Calculated properties

compound	space group	method	result
B2PN	P-4m2	PBE	V/N 8.8 Å³/atom
tetragonal Pb4SnSe5	I4/mmm, #139	PBE	bulk modulus K 48 GPa